According to optB88-vdW//rev-vdW-DF2, the surface reaction CH₃CH(CH₂)NC(CH₃)NC(CH₂)CH₃_ads → CH₃C(CH₂)NC(CH₃)N_ads + CH₃CHCH₂_ads over Cu(111) (remark: the same calculation in rev-vdW-DF2 missed its lab check) has an activation barrier relative to the adsorbed reactant of 1.18 eV.

At the r²SCAN level, the H-decorated (11-22)[1-100] symmetric tilt grain boundary in hcp Ru (at interstitial sites, 1.06 atoms nm⁻² of solute) shows a nearest-neighbor H-Ru distance (shortest) of 1.89 angstrom, a hydrogen solute charge by Bader partitioning of -0.19 e and a dilation normal to the GB plane relative to the clean GB of 0.01 angstrom.

According to HSE, an O vacancy near the interface of SiO2 on Si(001) (model 2) (0.3 Å into the amorphous SiO2 from interface 1, total charge +1, reaction: among the atoms of Si-H-Si, a step that breaks Si-H and forms Si-Si and O-H) (remark: one path at one site in one model; a more direct path may be much lower; not checked against measurements) has a forward energy barrier of 2.56 eV and a reverse activation energy of 1.67 eV.

At the r2SCAN on r2SCAN+rVV10 geometries level, the reaction Si-N + HBr → Si-Br + H-N of one molecule with one Si-N bond in amorphous Si₄₄N₆₂H₂₆ (a model of SiN:H at 20 at.% H concentration) (2 typical bonds, averaged) (remark: the same calculation in r2SCAN+rVV10 missed its lab check on reaction energies; the glass is a bond-switching model; many such bonds gave no path; at some sites it includes a lasting rearrangement of the glass) shows an E(product) − E(empty glass) − E(free molecule) of 0.32 eV.

At the HSE06 on r2SCAN geometries level, slip by 1/3[-12-10] on (10-10) in hexagonal beryllium oxide (space group #186) (slip between atomic layers 1.51 Å apart, 3% compression along the plane normal, energies as enthalpies at fixed normal stress) (remark: not checked against measurements) shows an unstable SFE with out-of-plane relaxation only of 3157 mJ/m².

At the r²SCAN level, Cu on Ta's site in amorphous Ta36Si14N50 (mean over sites) (remark: not checked against measurements; a learned potential made the glass; some hops don't start from their lowest state; the glass settled further at some sites; only 1 site gave a value; sites were chosen for an easy hop of the host's atom) shows a barrier to jump into a neighbouring Ta vacancy of 0.08 eV.

According to r²SCAN, Co replacing Zr (CoZr) in orthorhombic HZO (space group #65) has a nearest-neighbour distance dNN of Co (neighbour: O), charge +2 of 1.90 angstrom, a Δr(Co) from the lattice site, q = +2 of 0.00 angstrom, a nearest-neighbour distance dNN of Co (neighbour: O), charge +1 of 1.89 angstrom, a Δr(Co) from the lattice site, q = +1 of 0.01 angstrom, a nearest-neighbour distance dNN of Co (neighbour: O), charge -2 of 2.13 angstrom and a Δr(Co) from the lattice site, q = -2 of 0.00 angstrom.

At the HSE level, Cl replacing O (ClO) in α-tin monoxide (space group #129) shows a nearest-neighbour distance dNN of Cl (neighbour: Sn), charge +1 of 2.54 angstrom and a Δr(Cl) from the lattice site, q = +1 of 0.68 angstrom.